Computed values

r2SCAN meta-GGA gives Hf2Pd2Ag2InAl (#115) a wavelength (dip in reflectance) of 500 nm and a reflectance (dip in reflectance) of 36 %.

r2SCAN+rVV10 predicts that CsNiCl3-type CsCdBr3 has a mean Bader charge (Cs) of 0.87 e, a mean Bader charge (Cd) of 1.07 e and a mean Bader charge (Br) of -0.64 e.

r2SCAN meta-GGA predicts that Ca2Cu3Al9 (C2/c) has a mean Bader basin volume (Ca) of 13.4 Å³, a mean Bader basin volume (Cu) of 22.2 Å³ and a mean Bader basin volume (Al) of 15.8 Å³.

r2SCAN meta-GGA gives Zr5BiP2 (#140) a nearest neighbours (Zr–P) of 2.65 Å and a nearest neighbours (Zr–Bi) of 3.04 Å.

r2SCAN meta-GGA predicts that Cr3Se8 (R-3) has a magnetisation of 0.41 T and a spin polarisation at Fermi level of -13 %.

r2SCAN+U shifted to the HSE06 gap gives Zn2NiTeO6 (#15) a calculated onset above band gap of 0.91 eV, an onset of direct absorption at 10 per μm of 4.35 eV, a direct absorption at 589 nm of 0.00 per μm and an efficiency of an ideal solar cell 0.5 μm thick by direct absorption of 3.4 %.

r2SCAN meta-GGA gives SrCa2La (#166) a resistivity times mean free path along worst axis of 44.8 ×10⁻¹⁶ Ω m².

r2SCAN meta-GGA predicts that NiPdPt4 (P4/mmm) (remark: metallic, and in good metals electrons carry most of the heat) has a bulk over shear modulus of 2.97, a longitudinal sound speed of 4.41 km/s, a transverse sound speed of 2.13 km/s, a mean sound speed of 2.39 km/s, a Debye temperature of 292 K and a minimum lattice thermal conductivity of 0.81 W/(m K).

r2SCAN+rVV10 gives Rb3TlTh2Se6 (C2/m) a mean Bader charge (Rb) of 0.80 e, a mean Bader charge (Tl) of 0.51 e, a mean Bader charge (Th) of 2.23 e and a mean Bader charge (Se) of -1.23 e.

r2SCAN meta-GGA gives Mn2NiCuN (P4/mmm) a unscreened plasma energy of free electrons of 3.32 eV, a least unscreened plasma energy over polarisations of 1.41 eV, a lowest plasmon of 12.01 eV, a sunlight absorbed by an opaque piece of 50 %, a daylight through a 10 nm film of 25 % and a width of hyperbolic range of 0.18 eV.

r2SCAN meta-GGA predicts that SrCa2(TeO3)3 (#4) has a calculated least direct gap of 3.78 eV and a calculated band gap with spin-orbit coupling of 3.77 eV.

r2SCAN+rVV10 shifted to the HSE06 gap gives Mn2Ga2Se5 (#164) a refractive index at long wavelengths of 2.77, an electronic permittivity of 7.65, a refractive index at 589 nm of 3.08, a birefringence at long wavelengths of 0.196, a birefringence at 589 nm of 0.453 and an onset of direct absorption at 1 per μm of 1.63 eV.